DFT results

compound & symmetry & case & method & remark & result \\
\hline
[Zn(NH₃)(H₂O)₅]²⁺ complex in water & - & octahedral, singlet & ωB97M-V/SMD//B3LYP-D4 with no outer waters & - & IAO-derived charge on the zinc atom 1.56 e; intrinsic atomic orbital charge on the ammonia ligand 0.12 e; IAO charge per coordinated H2O (avg.) 0.06 e; intrinsic atomic orbital (IAO) charge of the most positive hydrogen 0.433 e \\
encounter complex of HfI₄ and SiCl₂ preceding the gas-phase insertion that yields Hf(SiCl₂I)I₃ & - & singlet & PW6B95-D3(BJ)//ωB97X-D3(BJ) & not checked against measurements & enthalpy minus the summed enthalpies of the isolated reactants, all at 298 K -48.9 kJ mol⁻¹ \\
monoclinic hafnium dioxide & P2₁/c, no. 14 & vacancy-hydrogen pair (V_{Hf}–Hᵢ), charge -3, atom: O with 1 H at 0.99 Å and 2 Hf at 2.07 to 2.15 Å, 1.0 Å from the defect & r²SCAN ΔSCF & such values missed their lab check & O 1s core-level shift relative to the same site in the perfect crystal 0.51 eV; O 1s XPS chemical shift vs. the mean of all oxygen sites in the defect-free crystal 0.27 eV; initial-state term of ΔEB(O 1s) (defective minus perfect crystal, same site) -0.14 eV; final-state contribution to the O 1s core-level shift relative to the same site in the perfect crystal 0.65 eV \\
RuH₂(PF₃)₄ on Ru(0001) & - & - & rev-vdW-DF2 & this method missed its lab check on binding energies; an adsorbed state has a lower form, perhaps behind a barrier; some starts fell apart, so it may be short-lived & harmonic Gibbs free energy of adsorption at 10 Pa and 200 °C 0.75 eV; harmonic Gibbs free energy of adsorption at 10 Pa and 300 °C 1.04 eV; harmonic Gibbs free energy of adsorption at 10 Pa and 400 °C 1.33 eV \\
thermal ALD of NiAl on Al/Ni-terminated NiAl(110) from Ni(EtCp)2, then AlI3, then H2 & - & doses: 10 Pa for 2 s then 100 Pa for 10 s then 100 Pa for 10 s, with 5 s purges & a mean-field microkinetic model on r²SCAN+rVV10//rev-vdW-DF2 (worse than guessing on published processes) & this model missed its lab check; growth from the precursor alone may be false; the model has no sink for the precursor's carbon, so any that stays limits growth; no growth of NiAl; that may be false, as this functional puts deposition too far uphill; not yet steady & net growth per cycle of aluminum at a deposition temperature of 200 °C 0.015 atoms/nm²; net growth per cycle of nickel at a deposition temperature of 200 °C 0.017 atoms/nm² \\
Zr interstitial within a freestanding 1T-ZrSe₂ monolayer & - & - & dielectric-dependent range-separated hybrid r²SCAN & a shallow level, mostly set by the cell's size; depends on the cell's size; such values missed their lab check & transition level ε(2+/+) measured from the VBM 1.08 eV; transition level ε(2+/+) measured down from the CBM 0.74 eV; vacuum-aligned ε(+2/+1) -5.42 eV \\
the gas-phase ion-pair formation e⁻ + MoMeCl3 → MoMeCl2⁺ + Cl⁻ + e⁻ & - & - & r²SCAN-D4//ωB97X-D3(BJ) & not checked against measurements & thermodynamic threshold (T = 0 K) 8.59 eV \\
gas-phase reaction InH2(NHtBu) → InH2(NH2) + Me2C=CH2 & - & - & r²SCAN-D4//PBE0-D3(BJ) & not checked against measurements & one-step enthalpy of the transition state relative to the reactants at 298 K 259.9 kJ mol⁻¹ \\
quartz (silicon dioxide) & P3₂21, no. 154 & vacancy-vacancy pair (V_{O}–V_{Si}), net spin 1 μB at charge +1 and 0 μB at charge 0 & HISS & one charge is never the lowest (negative U); such values missed their lab check & vertical luminescence energy for conduction-band electron capture, initial defect charge +1 4.95 eV; vertical photoionization energy for hole emission from charge state +1 4.03 eV \\
gas-phase dissociation Te(iPr)Cl⁻ → Te(iPr)⁻ + Cl & - & - & ωB97M-V//ωB97X-D3(BJ) & not checked against measurements & ΔE_diss(0 K) 2.46 eV \\
amorphous Al₂O₃ capacitor with TiN(001) electrodes and 5.2 excess O atoms per nm² & - & Al atom (bonded to 5 O at 1.84 to 1.94 Å and 1 N at 2.11 Å; 2.0 Å into the amorphous Al2O3 from the electrode's outer plane) in a stack & LAK ΔSCF on r²SCAN geometries & atoms' shifts narrowly missed their lab check; one small model of the interface; the stack has a lower, rebuilt form; the oxide's binding energies are probably too high & Al 2p binding energy relative to the Fermi level, calibrated to one measured line 74.49 eV \\
p(2×1)-O/Mo(110) (0.5 ML, threefold hollow) & - & Si atom (in H6NSi3; bonded to 2 H and N, and to O of the surface; one of 2 alike) of reacted trisilylamine (split into H6NSi3 (on Mo and O) and 3 × H (on Mo)), coverage 0.89 per nm² & r²SCAN ΔSCF on r²SCAN+rVV10 geometries & its lab check passed, but had no case like this; other products may be lower & Si 2p3/2 binding energy (referenced to the Fermi level, calibrated to one measured line) 101.64 eV \\
Ir-site Cu at the [11̄0] symmetric tilt Σ3 (112) grain boundary in CsCl-type IrAl & - & one solute atom per 0.88 nm² & DFT-PBEsol & not checked against measurements & energy of the solute at its most stable segregation site minus that on a substitutional site in bulk IrAl -0.48 eV \\
gas-phase reaction SiMe3(OMe) + HF → SiMe2F(OMe) + CH4 & - & - & r²SCAN-D4//PBE0-D3(BJ) & - & enthalpy of reaction at 298 K -165.3 kJ mol⁻¹ \\
Pca2_1 ZrO₂ (101) slab in vacuum (8 cation layers) & - & polar axis c, with 3 × (O replaced by 2 F) on each face per 37 Å² cell & r²SCAN+rVV10 & not checked against measurements; it may have no barrier to the lower form; only metastable; the k-mesh can miss a band edge & ionization energy (IE) of the surface toward which the polarization points 8.65 eV; ionization potential of the negatively polarized surface 9.69 eV; χ (P⁺ surface) 4.91 eV; χ (P⁻ surface) 5.95 eV; calculated energy gap (counting any surface states) 3.74 eV \\
LiIr & P6̄m2, no. 187 & r2SCAN structure & LAK & - & average carrier speed at the Fermi level 8.25 ×10⁵ m/s \\